DFT results

We ran r²SCAN+rVV10 on KNbTe2(10-2) surface (space group #11) and found that its surface energy σ is 0.45 J m-2.
We ran r2SCAN on Zr4CuAl7(110) surface (space group #10) and found that its surface energy σ is 1.97 J m-2.
We ran r2SCAN on ScHfMo3C5(20-23) surface (space group #186) and found that its surface energy σ is 2.65 J m-2.
We ran r2SCAN on the (110) surface of MnGa15As15Se (space group Cm) and found that its surface energy σ is 0.68 J m-2.